InGaZnO₄ (amorphous), In atom (with a share of the trapped electrons; neighbours O at 2.15, 2.16, 2.19 and 2.20 Å; nearest metal Ga at 2.92 Å; 4.7 Å from the defect) at an O vacancy holding one H (charge -1; as H on metal; the missing O was bonded to 2 Ga and 1 Zn; nearest metals Ga at 1.9 Å, Zn at 2.5 Å, Ga at 2.9 Å, Ga at 3.1 Å and In at 3.6 Å) / LAK on r2SCAN geometries (remark: such values missed their lab check, which had only other elements; a learned potential made the glass; metals trap two of the electrons, and in HSE06 such forms are almost never as stable as charge +1; includes a lasting rearrangement of the glass) / ¹¹⁵In nuclear quadrupole coupling constant (C_Q) 176 MHz / quadrupolar asymmetry 0.23